Calculated properties

With PBE+D3(BJ), we obtain for a freestanding sheet of Cu2S2Se2W in Fmm2 (1L nanosheet) (remark: doubtful) an electron affinity of 4.11 eV.

Calculations on a (010)-oriented surface of SSn in Pnma (8.0 Å thick layer) with PBEsol yield an electron affinity of 4.06 eV. When SSn (Pnma) is measured, the electron affinity is 3.65 eV (single crystal, 300 K, XPS and IPES).

Calculations on a (11-20)-oriented surface of InO3Sc in R3c (5.4 Å thick layer) with PBEsol yield an electron affinity of 4.49 eV.

With PBE, we obtain for the (001) surface of stishovite (SiO2) in P42/mnm (5.4 Å film) an electron affinity of 3.54 eV. In experiments on SiO2 (amorphous), the electron affinity is 0.9 eV (300 K, approximate).

With PBEsol, we obtain for the (11-20) surface of rhombohedral BiAlO3 in R3c (10.8 Å film) an electron affinity of 3.47 eV.

With PBE0@PBE, we obtain for a (11-20)-oriented surface of LaO3Y in P3m1 (3.8 Å thick layer) an electron affinity of 0.90 eV.

With LDA, we obtain for the (110) surface of chalcopyrite CuInSe2 in I-42d (6.2 Å film) an electron affinity of 4.66 eV. Experiment gives CuInSe2 (chalcopyrite, I-42d) an electron affinity of 4.58 eV (300 K).

With PBEsol, we obtain for a (11-20)-oriented surface of Al4As2PSb in R3m (8.1 Å thick layer) an electron affinity of 4.35 eV.

Calculations on a (100)-oriented surface of antiferrodistortive O3SrTi (5.5 Å thick layer) with PBEsol yield an electron affinity of 2.38 eV. As measured, O3SrTi (Pm-3m) has an electron affinity of 3.9 eV.

With LDA, we obtain for a (11-20)-oriented surface of Al2NP in P3m1 (7.0 Å thick layer) an electron affinity of 3.83 eV.

Calculations on a (11-20)-oriented surface of AlBNP in R3m (7.9 Å thick layer) with WC yield an electron affinity of 4.26 eV.

Calculations on a (110)-oriented surface of anatase-type O2Zr (8.5 Å thick layer) with PBE yield an electron affinity of 2.68 eV. When O2Zr (phase not stated) is measured, the electron affinity is 2.07 eV.

Calculations on a freestanding sheet of In3SSe2 in Cm (1L nanosheet) with PBEsol+D3 yield an electron affinity of 4.21 eV.

With HSE06@PBE, we obtain for the (110) surface of InGaN2 in I-42d (6.8 Å film) an electron affinity of 4.61 eV.

With HSE06@PBE, we obtain for a freestanding sheet of Hf3S5Se in Cm (1L nanosheet) an electron affinity of 4.73 eV.

Calculations on a (110)-oriented surface of NNb in I41md (5.1 Å thick layer) with PBEsol yield an electron affinity of 2.94 eV.

With HSE06@PBE, we obtain for a sheet of Mo4Se7S in R3m (1 layer) (remark: doubtful) an electron affinity of 3.43 eV.

With HSE06, we obtain for a freestanding sheet of In2SSe in P-3m1 (1L nanosheet) (remark: doubtful) an electron affinity of 4.00 eV.

With PBE, we obtain for a (001)-oriented surface of F2Sn in P41212 (6.4 Å thick layer) an electron affinity of 2.73 eV.

With WC, we obtain for a (10-10)-oriented surface of AsNaSr in P-62m (13.5 Å thick layer) an electron affinity of 1.47 eV.

With PBE0@PBE, we obtain for a freestanding sheet of PtS8SnZr2 in C2/m (2 ML) an electron affinity of 4.78 eV.

With LDA, we obtain for the (11-20) surface of In3AsSb2 in P3m1 (9.0 Å film) an electron affinity of 4.03 eV.

With PBEsol, we obtain for a (0001)-oriented surface of GaInO3 in R-3 (9.4 Å thick layer) an electron affinity of 4.51 eV.

With PBEsol, we obtain for the (11-20) surface of ScZnInO4 in R3m (8.6 Å film) an electron affinity of 3.73 eV.